Sc2RhPt5 (space group Pbam) by DFT-r2SCAN => mean Bader charge on scandium atoms 1.69 e, mean Bader charge on rhodium atoms -0.28 e, mean Bader charge on platinum atoms -0.62 e
RhSbTe (space group Pca2_1) by DFT-r2SCAN => principal EFG component Vzz at the Rh site -4.66 ×10²¹ V/m², ηQ(Rh) 0.11, principal EFG component Vzz at the Sb site 30.0 ×10²¹ V/m², ηQ(Sb) 0.02, Sb NQCC (absolute value) 394 MHz, frequency of the uppermost Sb NQR line 118 MHz
La2Ir3PtGa4 (space group P-4m2) by DFT-r2SCAN => elastic stiffness C11 189 GPa, elastic stiffness C12 109 GPa, elastic stiffness C13 121 GPa, elastic stiffness C33 199 GPa, elastic stiffness C44 44.0 GPa, elastic stiffness C66 34.5 GPa
NdCo3Ga2 (space group P6/mmm) by DFT-r2SCAN => mean Bader charge on neodymium atoms 1.44 e, mean Bader charge on cobalt atoms -0.37 e, mean Bader charge on gallium atoms -0.16 e
LaPd2Al4 (space group Pnma) by DFT-r2SCAN => plasma frequency ωp 3.66 eV, RMS Fermi velocity 5.04 ×10⁵ m/s, product of electrical resistivity ρ and carrier mean free path λ 19.7 ×10⁻¹⁶ Ω m², ωp,min 2.56 eV, largest intraband plasma frequency 5.10 eV, product of bulk resistivity and mean free path (ρ0λ) along the optimal axis 11.0 ×10⁻¹⁶ Ω m²
La2RuPdN (space group P4/mmm), 99Ru Mössbauer spectrum by DFT-r2SCAN => Ru Mössbauer isomer shift with respect to ruthenium metal 0.04 mm/s, signed quadrupole coupling constant (QCC) of Ru -1.64 mm/s, principal EFG component Vzz at the Ru site -21.1 ×10²¹ V/m², ηQ(Ru) 0.00
K2(HF)4(HF2)F (space group P2_1/c) by DFT-HSE06 => theoretical minimum direct energy gap 9.62 eV, theoretical band gap with SOC 9.61 eV
C4H6PtS6 (space group P21/c) by r2SCAN+rVV10 => cohesive energy with SOC 4.13 eV/atom